DFT results

r2SCAN+D3(BJ) gives AgCu$_2$GaSe$_4$ (I-42m, no. 121) an electronic DOS in a window of about ±0.2 eV centered on the Fermi energy of 0.666 states/eV per atom.
r2SCAN+rVV10 gives Ni$_5$AgSe (P4/mmm, no. 123) an electronic DOS in a window of about ±0.2 eV centered on the Fermi energy of 0.974 states/eV per atom.
DFT-PBEsol gives Sn$_3$CdS$_4$ (Pm-3m, no. 221) (at the lattice parameters of Sn$_3$ZnS$_4$) an electronic DOS in a window of about ±0.2 eV centered on the Fermi energy of 0.162 states/eV per atom, an isotropic shear modulus μ (Hill approximation) of 28.85 GPa, an E$_{Hill}$ of 76.74 GPa, a stiffness matrix element C11 of 169.2 GPa, a stiffness matrix element C12 of 28.11 GPa and a stiffness matrix element C44 of 14.25 GPa.
r2SCAN+SOC gives Ni5Au (P4/mmm) an electronic DOS in a window of about ±0.2 eV centered on the Fermi energy of 1.252 states/eV per atom, a highest spin magnetic moment among all atomic sites of 0.756 μB and a largest single-atom μ$_{orb}$ (magnitude) of 0.066 μB.
rVV10 gives Zr$_2$Co$_3$Ni (R-3m, no. 166) an electronic DOS in a window of about ±0.2 eV centered on the Fermi energy of 1.341 states/eV per atom.
HSEsol gives SnSb$_3$ (R-3m, no. 166) (+2% [11-20] uniaxial strain) an electronic DOS in a window of about ±0.2 eV centered on the Fermi energy of 0.265 states/eV per atom.
DFT-PBEsol predicts that BaSrPt (P4/nmm, no. 129) has an electronic DOS in a window of about ±0.2 eV centered on the Fermi energy of 0.621 states/eV per atom, a stiffness matrix element C11 of 42.58 GPa, a stiffness matrix element C12 of 18.55 GPa, a stiffness matrix element C13 of 29.74 GPa, a stiffness matrix element C33 of 57.37 GPa and a stiffness matrix element C44 of -6.45 GPa.
DFT-HSE06 gives Na$_2$Ag$_2$GeSn (P-6m2, no. 187) an electronic DOS in a window of about ±0.2 eV centered on the Fermi energy of 0.279 states/eV per atom.
vdW-DF3-opt1 predicts that SnPtS$_3$Te (P3m1, no. 156) (uniaxial ε_[11-20] = +1.6%, ε$_⊥$ = 0) has an electronic DOS in a window of about ±0.2 eV centered on the Fermi energy of 0.246 states/eV per atom.
r2SCAN+rVV10 predicts that ScPd$_6$In$_2$ (P-62m, no. 189) has an electronic DOS in a window of about ±0.2 eV centered on the Fermi energy of 0.383 states/eV per atom.
DFT-PBEsol gives Cs$_2$NbBr$_6$ (C2/m, no. 12) an electronic DOS in a window of about ±0.2 eV centered on the Fermi energy of 1.090 states/eV per atom.
DFT (LDA) gives ZrAu$_4$ (I4/m, no. 87) (+2% (001) biaxial strain, out-of-plane dimension fixed) an electronic DOS in a window of about ±0.2 eV centered on the Fermi energy of 0.387 states/eV per atom.